According to r²SCAN, Y3Ni2Ga9 (Immm) has a ρλ figure of merit along the worst transport axis of 35.3 ×10⁻¹⁶ Ω m².
According to r²SCAN, ScZrSe2 (Imm2) has a ρλ figure of merit along the worst transport axis of 82.1 ×10⁻¹⁶ Ω m² and a charge-current spin polarization P_j of 3 %.
At the r²SCAN level, IrPtZn5 (P4/mmm) shows a ρλ figure of merit along the worst transport axis of 15.1 ×10⁻¹⁶ Ω m².
According to r²SCAN, Sc8Ge3AsTe4 (R-3m) has a ρλ figure of merit along the worst transport axis of 45.1 ×10⁻¹⁶ Ω m².